According to DFT (PBE), trigonal ordered PdTe₀.₂₅Se₁.₇₅ in P3m1 (remark: doubtful: it includes the strain energy of another functional's geometry) has an enthalpy of mixing ΔH_mix from the P3̄m1 end members PdTe₂ and PdSe₂ of -1.762 meV atom⁻¹.